Calculated properties

Crystal & System & Theory & Remark & Average ECN of Ca & Average length of the bonds formed by calcium [Å] & Mean QTAIM charge of Ca [e] & Shortest Ca–vacancy distance d(Ca–V_O) [Å] & Change in bond vectors far from the dopant atoms (mean) [Å] \\
\hline
freestanding ZrO$_2$ membrane with ($\bar{1}$11) faces and 6 cation layers, derived from the monoclinic P21/c polymorph & bare, doped with 1 Ca for Zr and 1 O vacancy per 44 Å² cell, dopants in the middle layers & r²SCAN+rVV10 & not checked against measurements & 5.9 & 2.291 & 1.58 & 1.98 & 0.05 \\